| formula | symmetry | system | method | remark | result |
|---|---|---|---|---|---|
| Fe₃Te₈ | R3̄, rhombohedral | Ni on the Fe site, 1-in-9 replacement | r2SCAN | - | density of states within about 0.4 eV of the Fermi level 0.416 states/eV per atom; net spin moment of the cell 11.96 μB; largest spin moment on one atom 1.903 μB |
| Ta4IrC2 | P21/m | neutral Ta vacancy (15-fold site), 28-atom cell | r2SCAN | - | density of states within about 0.4 eV of the Fermi level 0.440 states/eV per atom |
| Y6FeIn2 | P-62m | Al substituting for In, 1 in 6 | LDA | - | density of states within about 0.4 eV of the Fermi level 1.376 states/eV per atom; net spin moment of the cell 0.083 μB; largest spin moment on one atom 1.137 μB |
| scandium monotelluride(112̄0) slab | P6₃/mmc, hexagonal | film thickness 4.1 Å | HISS | - | density of states within about 0.4 eV of the Fermi level 0.538 states/eV per atom |
| IrNi₅ | P6̄2m, hexagonal | neutral Ni antisite on the Ir site, 36-atom supercell | BEEF-vdW | - | density of states within about 0.4 eV of the Fermi level 1.500 states/eV per atom; spin polarisation near the Fermi level -55.19 %; largest spin moment on one atom 0.831 μB |
| BaSnRhGe₂ | Fmm2, orthorhombic | - | r2SCAN | - | density of states within about 0.4 eV of the Fermi level 0.406 states/eV per atom; shear modulus (Hill average) 38.37 GPa; Young's modulus (Hill average) 99.27 GPa; Poisson's ratio (Hill average) 0.293; longitudinal speed of sound in a polycrystal 4.247 km/s; transverse speed of sound in a polycrystal 2.296 km/s |
| rutile VO2 | P42/mnm | Co substituting for V, 12.5% Co | HISS | doubtful: the cell isn't fully relaxed | density of states within about 0.4 eV of the Fermi level 0.066 states/eV per atom; spin polarisation near the Fermi level 100 %; net spin moment of the cell 6 μB; largest spin moment on one atom 0.880 μB |
| Ba₂LaIrO₆ | R3̄, rhombohedral | F on the O site, 1-in-18 replacement | r2SCAN+rVV10 | - | density of states within about 0.4 eV of the Fermi level 0.291 states/eV per atom; spin polarisation near the Fermi level -85.78 %; net spin moment of the cell 5 μB; largest spin moment on one atom 0.942 μB |
| Pt₃Te₈ | R3̄, rhombohedral | neutral Te vacancy defect (2-fold site), 33-atom supercell | HSE06 | - | density of states within about 0.4 eV of the Fermi level 0.377 states/eV per atom |
| Sc₄PdNi₂Cu | R3̄m, rhombohedral | neutral Cu antisite on the Sc site (next to 3 Cu, 4 Ni and 1 Pd), 32-atom supercell | r2SCAN+SOC | - | density of states within about 0.4 eV of the Fermi level 0.630 states/eV per atom |
| Y₄Ni₃Bi₈ | P4̄m2, tetragonal | neutral Ni vacancy defect (site 3 of 3), 30-atom supercell | r2SCAN+rVV10 | - | density of states within about 0.4 eV of the Fermi level 0.547 states/eV per atom |
| Sc4Ru3Pd | P4/mmm | - | r2SCAN | - | density of states within about 0.4 eV of the Fermi level 0.533 states/eV per atom |
| Ba2AgAuSb2 | P-6m2 | - | rSCAN | - | density of states within about 0.4 eV of the Fermi level 0.079 states/eV per atom |
| Ti₂Ag | I4/mmm, tetragonal | Sn on the Ti site, 1-in-18 replacement | optPBE-vdW | - | density of states within about 0.4 eV of the Fermi level 0.874 states/eV per atom |
| Mg₃ZrPt₂ | Pmc2₁, orthorhombic | neutral interstitial C atom, 24-atom supercell | PBEsol | - | density of states within about 0.4 eV of the Fermi level 0.422 states/eV per atom |
| HoCr6Ge6 | P6/mmm | Si substituting for Ge (site 2 of 3), 16.7% Si | PBEsol | - | density of states within about 0.4 eV of the Fermi level 1.095 states/eV per atom; spin polarisation near the Fermi level -29.10 %; net spin moment of the cell 3.738 μB; largest spin moment on one atom 3.678 μB |
| Co₅NiCu₂ | Pmm2, orthorhombic | - | HISS | - | density of states within about 0.4 eV of the Fermi level 0.274 states/eV per atom; spin polarisation near the Fermi level -25.81 %; largest spin moment on one atom 2.218 μB |
| Ba₂SrAu₃O₆ | C2/m, monoclinic | - | r2SCAN | - | density of states within about 0.4 eV of the Fermi level 1.117 states/eV per atom; energy of mixing from BaAuO2 and SrAuO2 in the R-3m structure 1.661 meV/atom |
| PuPt2 | Fd-3m | Al substituting for Pt, 1 in 16 | PBEsol | - | density of states within about 0.4 eV of the Fermi level 2.110 states/eV per atom; spin polarisation near the Fermi level 82.74 %; net spin moment of the cell 42.62 μB; largest spin moment on one atom 5.059 μB |
| Mg₃AuZn₈ | Cm, monoclinic | neutral Au antisite on the Zn site (site 3 of 4), 36-atom supercell | HSE06 | - | density of states within about 0.4 eV of the Fermi level 0.204 states/eV per atom |
| Pd2CuIn | I4/mmm | neutral Cu-on-In antisite, 32-atom cell | HSE06 | - | density of states within about 0.4 eV of the Fermi level 0.204 states/eV per atom |
| D019 MoIr₃ | - | Mn on the Ir site, 1-in-18 replacement | PBEsol | - | density of states within about 0.4 eV of the Fermi level 0.575 states/eV per atom |
| Zr3Pt2PdZn3 | P31m | Hg substituting for Zn, 1 in 9 | PBEsol | - | density of states within about 0.4 eV of the Fermi level 0.617 states/eV per atom |
| TaNb₂CN₂ | P6̄m2, hexagonal | - | r2SCAN | - | density of states within about 0.4 eV of the Fermi level 0.325 states/eV per atom |